| Crystal | Case | Method | Ta–O(carboxyl) distance [Å] | Bond length d(Ta–N) to the amine donor [Å] | Bond distance between the tantalum centre and the N donor in the ligand ring [Å] | Bond distance between tantalum and the oxo oxygen [Å] | Shortest tantalum–hydroxide bond length [Å] | Longest Ta–OH bond length [Å] |
|---|---|---|---|---|---|---|---|---|
| [TaO(C$_{6}$H$_{8}$N$_{3}$O$_{2}$)(OH)$_{2}$] in water | distorted octahedral, singlet, ligand bound by 1 amine N, 1 carboxyl O and 1 ring N, protonated at ring N; ligand, in any protonation state: L-histidinate | B3LYP-D4/C-PCM with no outer waters | 2.107 | 2.296 | 2.438 | 1.774 | 1.948 | 1.956 |